Calculated properties

We ran rev-vdW-DF2 on Ru(PF2)(PF3)* → Ru(PF2)* + PF3* on Ru(0001) and found that its length of the breaking Ru-F bond in the transition state is 2.68 Å, its magnitude of the TS imaginary frequency with the slab atoms held fixed is 38 cm-1, its Bader charge on the adsorbate in the transition state (net) is -0.20 e and its change in forward activation energy on including zero-point energy is -0.02 eV.
We ran rev-vdW-DF2 on the reaction RuF3* → RuF2* + F* on Ru/Si-terminated CsCl-type RuSi(110) and found that its length of the breaking Ru-F bond in the transition state is 2.77 Å, its magnitude of the TS imaginary frequency with the slab atoms held fixed is 61 cm-1, its Bader charge on the adsorbate in the transition state (net) is -1.52 e and its change in forward activation energy on including zero-point energy is -0.03 eV.